Simulation summary

With rev-vdW-DF2, we obtain for H2O adsorbed on the Rh (100) facet a smallest bond length between O of the adsorbate and Rh of the surface of 2.28 Å and an O–H bond distance in the adsorbate of 0.98 Å.